Calculated properties

| formula | symmetry | theory | maximum PM-phase persistent d-shell moment [Bohr magnetons] | maximum instantaneous local moment of a d shell [Bohr magnetons] |
|---|---|---|---|---|
| PtNiPb2O6 | #146 | PBEsol+DMFT | 1.826 | 1.883 |